Within PET-MAD-S 1.6 (machine-learned potential), RhAuGa3 [C2/m, monoclinic] (remark: doubtful) is found to have a shear modulus (Hill average) of 32.66 GPa, a Young's modulus (Hill average) of 88.91 GPa, a Poisson's ratio (Hill average) of 0.361, a longitudinal speed of sound in a polycrystal of 3.838 km/s, a transverse speed of sound in a polycrystal of 1.789 km/s and an elastic Debye temperature of 235.3 K.
Within DFT (PBEsol), In2PAs [Pca21] is found to have a shear modulus (Hill average) of 30.31 GPa, a Young's modulus (Hill average) of 77.82 GPa, a Poisson's ratio (Hill average) of 0.284, a Vickers hardness (empirical estimate) of 4.577 GPa, a longitudinal speed of sound in a polycrystal of 4.179 km/s and a transverse speed of sound in a polycrystal of 2.297 km/s.
Within PET-OMat-S (machine-learned potential), CsAgRuBr6 [P312, trigonal] is found to have a shear modulus (Hill average) of 3.42 GPa, a Young's modulus (Hill average) of 9.29 GPa, an elastic constant C11 of 19.32 GPa, an elastic constant C12 of 12.31 GPa, an elastic constant C13 of 6.66 GPa and an elastic constant C33 of 12.20 GPa.
Fe4Pt5Pd [P4/mmm, tetragonal] was studied in EAM (force field), where its shear modulus (Hill average) equals 56.63 GPa, its Young's modulus (Hill average) equals 156.4 GPa, its elastic constant C11 equals 340.7 GPa, its elastic constant C12 equals 162.2 GPa, its elastic constant C13 equals 202.1 GPa and its elastic constant C33 equals 213.9 GPa.
Ni3Cu7 [C2/m, monoclinic] was studied in EAM (force field), where its shear modulus (Hill average) equals 58.21 GPa, its Young's modulus (Hill average) equals 154.7 GPa, its Poisson's ratio (Hill average) equals 0.329, its longitudinal speed of sound in a polycrystal equals 5.093 km/s, its transverse speed of sound in a polycrystal equals 2.572 km/s and its elastic Debye temperature equals 378.0 K.
AlZn2SbO6 [R3, rhombohedral] was studied in SevenNet-l3i5+D3(BJ) (machine-learned potential), where its shear modulus (Hill average) equals 94.59 GPa, its Young's modulus (Hill average) equals 243.9 GPa, its elastic constant C11 equals 353.5 GPa, its elastic constant C12 equals 152.8 GPa, its elastic constant C13 equals 116.4 GPa and its elastic constant C33 equals 278.0 GPa.
Within EAM (force field), Pt2PdNi6 [P42/mnm, tetragonal] is found to have a shear modulus (Hill average) of 62.50 GPa, a Young's modulus (Hill average) of 169.6 GPa, an elastic constant C11 of 304.1 GPa, an elastic constant C12 of 114.4 GPa, an elastic constant C13 of 173.4 GPa and an elastic constant C33 of 249.1 GPa.
Ta2CoSi2 [Immm, orthorhombic] was studied in PET-OMat-S (machine-learned potential), where its shear modulus (Hill average) equals 131.5 GPa, its Young's modulus (Hill average) equals 329.1 GPa, its Poisson's ratio (Hill average) equals 0.251, its longitudinal speed of sound in a polycrystal equals 5.933 km/s, its transverse speed of sound in a polycrystal equals 3.421 km/s and its elastic Debye temperature equals 468.2 K.
Within PET-OMAD-S (machine-learned potential), Pd2Au5Ag2 [C2/m, monoclinic] is found to have a shear modulus (Hill average) of 38.39 GPa, a Young's modulus (Hill average) of 106.4 GPa, a Poisson's ratio (Hill average) of 0.386, a longitudinal speed of sound in a polycrystal of 3.593 km/s, a transverse speed of sound in a polycrystal of 1.547 km/s and an elastic Debye temperature of 205.4 K.
NbV3Ir4 [I4/mmm, tetragonal] was studied in PET-OMAD-S (machine-learned potential), where its shear modulus (Hill average) equals 110.3 GPa, its Young's modulus (Hill average) equals 291.7 GPa, its highest zone-centre vibration of the computed cell equals 267.5 cm⁻¹, its Poisson's ratio (Hill average) equals 0.322, its longitudinal speed of sound in a polycrystal equals 5.293 km/s and its transverse speed of sound in a polycrystal equals 2.710 km/s.
Ti2Co5Cu [I4/mmm] was studied in EAM (force field), where its shear modulus (Hill average) equals 52.06 GPa, its Young's modulus (Hill average) equals 139.5 GPa, its highest zone-centre vibration of the computed cell equals 337.3 cm⁻¹, its Poisson's ratio (Hill average) equals 0.340, its longitudinal speed of sound in a polycrystal equals 5.373 km/s and its transverse speed of sound in a polycrystal equals 2.647 km/s.
Cd4HgS2Se3 [R3m, rhombohedral] was studied in PET-MAD-S 1.6+D3(BJ) (machine-learned potential), where its shear modulus (Hill average) equals 13.94 GPa, its Young's modulus (Hill average) equals 38.53 GPa, its elastic constant C11 equals 77.60 GPa, its elastic constant C12 equals 44.63 GPa, its elastic constant C13 equals 40.45 GPa and its elastic constant C33 equals 84.02 GPa.